## PdTe2, (10-10) surface slab, ≈11-Å-thick layer
DFT-PBE results
lattice constant a: 4.098 Å
lattice constant b: 5.228 Å
mean distance to the nearest neighbour: 2.676 Å
height between the outermost atoms: 9.277 Å